transition-state theory on r²SCAN+rVV10 gives the reaction Mo(CO)6 → Mo(CO)5* + CO on methylated amorphous SiO2 with 2.8 Si-CH3/nm² and 1.4 OH/nm² (model of SiOCH) (1.45 nm² supercell, gas pressure 10 Pa) (remark: this method missed its lab check on sticking probabilities; one patch of a glass that a learned potential made; the slab may have a lower form) an Ea(from adsorbed state, 250 °C) in the Arrhenius rate law of 1.37 eV, a lg(A/s⁻¹) for the forward reaction of the adsorbed reactant, T = 250 °C of 13.6, a lg(k/s⁻¹) for the reaction starting from the adsorbed state, 250 °C of 0.4, a common logarithm of the rate coefficient for the reverse process (per second) at 250 °C of 9.9 and a log10 of the reactive sticking probability at 250 °C of -11.7.